{"formula": "AlB3N4", "sg": "P-43m, no. 215", "xc": "TPSS", "cell volume per atom [Å³/atom]": 7.1}